| Formula | Space group | System | Method | Remark | Isotropic ⁷⁷Se hyperfine coupling constant [MHz] | ⁷⁷Se anisotropic HFCC A<sub>dip</sub> (A∥ = A<sub>iso</sub> + 2A_dip) [MHz] |
|---|---|---|---|---|---|---|
| 4H-SiC | P63mc | Se on C's site, 4H polytype, charge +1, spin 1/2, on the hexagonal site of C, about Cs symmetry, nucleus: Se with 4 Si at 2.24 to 2.35 Å, part of the defect, 2.35 Å from the atom with the most spin | r2SCAN on HSE06 geometries | the isotropic part lacks core polarization; in a test radical the isotropic part was over 25% off the all-electron value | 266 | 6.36 |